Simulation summary

At the GGA-PBEsol level, WC-type zirconium monotelluride shows a formation energy per atom of -0.99 eV per atom.
According to GGA-PBEsol, tetragonal MnCu₄ZnGa₂ (P4/mmm, tetragonal) has a formation energy per atom of -0.06 eV per atom.